{"formula": "Ba5Fe4S11", "sg": "Pmn21", "xc": "r²SCAN", "Curie Weiss temperature [K]": -1020}
{"formula": "Sr2CuRhO6", "sg": "I4/m", "xc": "r²SCAN", "daylight through a 10 nm film [%]": 57, "width of hyperbolic range [eV]": 0.00, "mean interband ε2 from 800 to 2500 nm": 13}
{"formula": "La6Ge2AsSe3", "sg": "C2/m", "xc": "r2SCAN+rVV10", "interband ε2 (0.5 eV)": 0.97, "interband ε2 (0.75 eV)": 2.8, "interband ε2 (1 eV)": 7.2, "interband ε2 (1.25 eV)": 8.9, "interband ε2 (1.5 eV)": 8.8, "interband ε2 (2 eV)": 6.2}
{"formula": "Tl2VCl5", "sg": "P4/mmm", "xc": "r2SCAN+U+rVV10", "field gradient Vzz (Tl) [×10²¹ V/m²]": 4.74, "field gradient's asymmetry (Tl)": 0.43, "field gradient Vzz (V) [×10²¹ V/m²]": -5.93, "field gradient's asymmetry (V)": 0.00, "quadrupole coupling size (V) [MHz]": 7.46, "highest NQR line (V) [MHz]": 1.60}
{"formula": "BiMg30CoO32", "sg": "P4/mmm", "xc": "r2SCAN+U", "mean electron mass [m_e]": 0.59}
{"formula": "Ca2PdAu6", "sg": "P-3m1", "xc": "r²SCAN", "states at Fermi level with spin-orbit coupling [per eV per atom]": 0.28}
{"formula": "MgPd5Si", "sg": "P4/mmm", "xc": "r²SCAN", "states at the Fermi level per eV per atom of its element (Pd 4d)": 0.19, "states at the Fermi level per eV per atom of its element (Si 3p)": 0.37}
{"formula": "LaNiCuAl5", "sg": "Imm2", "xc": "r²SCAN", "elastic constant (C44) [GPa]": 54.7, "elastic constant (C55) [GPa]": 72.1, "elastic constant (C66) [GPa]": 87.0}
{"formula": "SrI3", "sg": "P-1", "xc": "HSE", "calculated least direct gap [eV]": 1.95, "calculated band gap with spin-orbit coupling [eV]": 1.85, "calculated least direct gap with spin-orbit coupling [eV]": 1.87}
{"formula": "LaScTaIr2", "sg": "I-4m2", "xc": "r²SCAN", "wavelength (dip in reflectance) [nm]": 460, "reflectance (dip in reflectance) [%]": 43}
{"formula": "Ba3Fe2IrO9", "sg": "P63mc", "xc": "r²SCAN", "mean spins with what they induce (Ir) [μB]": 2.82}
{"formula": "ordered Cs0.25Rb0.75Au", "sg": "R-3m", "xc": "r²SCAN", "mean electron mass [m_e]": 0.27}